* clean TiN(100), reaction C3H7Cl2Si* + H2 → C3H8Cl2Si + H* at a full inhibitor layer of trichloro(propyl)silane (bound by Si(nPr)Cl3 → SiC3H7Cl2* + Cl*; 1.7 per nm²), supercell area of 1.78 nm²: rev-vdW-DF2//r²SCAN+rVV10 (remark: r2SCAN+rVV10 missed its lab check on layers' densities and losses) energy barrier with respect to the adsorbed state 1.32 eV, ETS relative to the separated reactants 1.05 eV, ΔE_rxn (separated reactants → adsorbed products) 0.63 eV, reaction energy from the separated reactants to the separated products 1.98 eV, by-product desorption energy 1.36 eV